DFT results

| crystal | symmetry | system | method | volume per atom [A^3/atom] |
|---|---|---|---|---|
| CuCo₂AlO₄ | No. 12 | +0.75% (001) biaxial strain | DFT-PBE | 10.4 |